Simulation summary

SevenNet-0 (machine-learned potential) run on ZnIn3AsSe4 in P1, Hf substituting for In (site 2 of 3), 1 in 12 finished: substitution energy = -1.03 eV
HSE06 run on ordered Ge0.75Si0.25 in R-3, #148, arsenic substituting for silicon, 1/16 substitution finished: substitution energy = 0.12 eV
r2SCAN run on RuAl2 in Fddd, Cu substituting for Ru, 1 in 8 finished: substitution energy = 3.00 eV
MACE-MPA-0 (machine-learned potential) run on palladium telluride Pd20Te7 in R-3, #148, copper substituting for palladium (site 3 of 4), 1/20 substitution finished: substitution energy = 0.50 eV
vdW-DF-C09 run on Pd2LaGeSb in Cmme, #67, lead substituting for germanium, 1/6 substitution (remark: doubtful: it includes the strain energy of another functional's geometry) finished: substitution energy = 1.07 eV
TM run on indium gallium antimonide InGa5Sb6 in P2, #3, tin substituting for gallium (site 2 of 3), 1/10 substitution (remark: doubtful: it includes the strain energy of another functional's geometry) finished: substitution energy = 0.71 eV
r2SCAN run on Cu3AsSSe3 in Cm, #8, bismuth substituting for arsenic, 1/4 substitution finished: substitution energy = -0.07 eV
MACE-MPA-0+D3(BJ) (machine-learned potential) run on bismuth nitride BiN9 in P-1, #2, oxygen substituting for nitrogen (site 1 of 9), 1/36 substitution finished: substitution energy = -1.44 eV
r2SCAN+rVV10 run on Sn2PtS3Se3 in P3m1, Ge substituting for Sn (site 2 of 2), 1 in 8 (remark: doubtful: it includes the strain energy of another functional's geometry) finished: substitution energy = 0.95 eV
rVV10 run on PtSn3S3Se5 in P3m1, #156, antimony substituting for tin (site 2 of 3), 1/9 substitution finished: substitution energy = 0.70 eV
r2SCAN run on titanium(IV) sulfide in I4_1/amd, #141, aluminum substituting for titanium, 1/8 substitution finished: substitution energy = 2.28 eV
SevenNet-0 (machine-learned potential) run on Sc2VIr5B2 in P4/mbm, Al substituting for B, 1 in 8 finished: substitution energy = -0.18 eV